Computed values

[DFT-r2SCAN] AlF3 in Pm-3m, (110) surface, ending in half a plane of F over AlF, from the bulk band edges: VBM depth below vacuum = 13.0 eV
[DFT-r2SCAN] alpha-lanthanum scandium borate, (11-1)-oriented surface, 3 O termination above ScO, from the bulk band edges: VBM depth below vacuum = 7.0 eV
[DFT-HSE06] AgCd2InSe4 in I-42m, (101) surface, ending in half a plane of Ag over Se, from the bulk band edges: VBM depth below vacuum = 6.1 eV
[DFT-r2SCAN] monoclinic Cu2(AsO4)Cl in P2_1/m, monoclinic, (100)-oriented surface, a half-occupied layer of Cu termination above Cl, from the bulk band edges: VBM depth below vacuum = 6.5 eV
[DFT-HSE06] monoclinic ordered CuGa0.5Al0.5SeS in C2, monoclinic, (001)-oriented surface, CuAlS2 termination above CuGaSe2, from the bulk band edges: VBM depth below vacuum = 6.0 eV
[DFT-r2SCAN] enargite-type copper selenophosphate, (110)-oriented surface, CuSe termination above CuSe and Cu, from the bulk band edges: VBM depth below vacuum = 4.7 eV
[r2SCAN+rVV10] triclinic CaSn2F6 in P-1, triclinic, (001)-oriented surface, F termination above Sn, from the bulk band edges: VBM depth below vacuum = 5.8 eV
[r2SCAN+rVV10] monoclinic CsOH·3H2O in P2_1/c, monoclinic, (001)-oriented surface, CsH termination above O, from the bulk band edges: VBM depth below vacuum = 5.4 eV
[DFT-HSE06] monoclinic KTeOF3 in P2_1, monoclinic, (20-1)-oriented surface, a half-occupied layer of F termination above K, Te, a half-occupied layer of F and O2F2, from the bulk band edges: VBM depth below vacuum = 7.9 eV
[DFT-HSE06] monoclinic Y2SnSe4 in C2/m, monoclinic, (30-1)-oriented surface, 2 Se termination above Y, from the bulk band edges: VBM depth below vacuum = 4.9 eV
[DFT-HSE06] cubic iron diselenide, (100)-oriented surface, Se termination above Fe, from the bulk band edges: VBM depth below vacuum = 6.0 eV
[DFT-HSE06] monoclinic C14H16Ag2F6N6O8S2 in C2/m, monoclinic, (001)-oriented surface, O termination above 2 H, from the bulk band edges: VBM depth below vacuum = 6.6 eV
[r2SCAN+rVV10] rhombohedral TeSe2 in R-3m, rhombohedral, (10-17)-oriented surface, Se termination above Te, from the bulk band edges: VBM depth below vacuum = 5.3 eV
[r2SCAN+U] MoO(SO4) in P-1, (100) surface, ending in S over O, from the bulk band edges: VBM depth below vacuum = 6.0 eV
[DFT-r2SCAN] rhombohedral Sr3ZnPtO6 in R-3c, rhombohedral, (10-11)-oriented surface, O termination above SrZn, from the bulk band edges: VBM depth below vacuum = 4.2 eV
[DFT-r2SCAN] tetragonal scheelite lutetium niobate, (001)-oriented surface, 2 O termination above LuNb, from the bulk band edges: VBM depth below vacuum = 7.8 eV
[r2SCAN+rVV10] monoclinic PtP2S6 in C2, monoclinic, (001)-oriented surface, 3 S termination above P, from the bulk band edges: VBM depth below vacuum = 6.4 eV
[DFT-HSE06] Rb6HgSe4 in P63mc, (11-20) surface, ending in Rb over RbSe, from the bulk band edges: VBM depth below vacuum = 3.2 eV
[DFT-HSE06] monoclinic Y2Ag3BiS6 in C2/m, monoclinic, (100)-oriented surface, AgBiS2 termination above YAgS2, from the bulk band edges: VBM depth below vacuum = 5.3 eV
[DFT-r2SCAN] orthorhombic Ca2PO3N in Pnma, orthorhombic, (100)-oriented surface, CaN termination above a half-occupied layer of O, P and Ca, from the bulk band edges: VBM depth below vacuum = 5.3 eV
[DFT-HSE06] triclinic calcium arsenate fluoride apatite, (001)-oriented surface, CaF termination above As, from the bulk band edges: VBM depth below vacuum = 7.3 eV
[r2SCAN+rVV10] tetragonal ordered CdTe0.2S0.8 in I-4m2, tetragonal, (001)-oriented surface, a half-occupied layer of Cd termination above S, Cd, S, Cd, S, Cd and S, from the bulk band edges: VBM depth below vacuum = 5.4 eV
[DFT-HSE06] trigonal Ba3CaBi2O9 in P-3m1, trigonal, (10-10)-oriented surface, a half-occupied layer of O termination above BaBiO, 2 O and BaCaO, from the bulk band edges: VBM depth below vacuum = 6.1 eV
[DFT-HSE06] BaW2O6 in C2/m, (021) surface, ending in 2 O over W, from the bulk band edges: VBM depth below vacuum = 4.7 eV